When Zn on In's site near the interface of amorphous HfO2 on amorphous In2O3 (3.1 Å into the amorphous In2O3 from interface 1) is calculated with HISS (remark: one site in one model; shallow levels aren't counted; includes a wider rearrangement of the stack), the stable charge state at the VBM of amorphous In$_2$O$_3$ is 2 e and the most stable charge state when E$_F$ lies at the CBM of a-In$_2$O$_3$ is -1 e.
When gaseous CoH(iPr-amd) (name: (N,N'-diisopropylacetamidinato)hydridocobalt) is calculated with B2GP-PLYP-D3(BJ)//ωB97X-D3(BJ) (remark: not checked against measurements; not a one-electron transition, so may not be a spectrum's first strong band), the IE_v is 7.57 eV.
We ran r2SCAN on r2SCAN+rVV10 geometries on a surface O atom (bonded to Ti, and to Al of the adsorbate; 0.2 Å below the adsorbate-free surface's top heavy atom) beside the adsorbed product of the step O-H* + AlCl3 → O-AlCl2* + HCl on hydroxylated anatase TiO$_2$(001) at a terminal OH coverage of 4.7 nm⁻² (surface coverage 0.78 nm⁻²) (remark: the real surface's full reconstruction is left out; the product may have lower forms) and found that its ground-state partial charge on O from Bader analysis is -1.27 e and its Bader charge of O with the core hole (hole charge included) is -0.77 e.
When an N vacancy near the SiO$_2$/polar-GaN interfaces (3.2 Å into the GaN from interface 2, the N face, (000-1), of GaN against SiO2, at a site bonded to 4 Ga, Fermi level at the VBM of GaN, against N2 molecules) is calculated with HISS (remark: one site in one model; not checked against measurements), the defect formation energy in charge state +1 is 0.86 eV, the defect formation energy in charge state 0 is 4.37 eV and the defect formation energy in charge state -1 is 7.76 eV.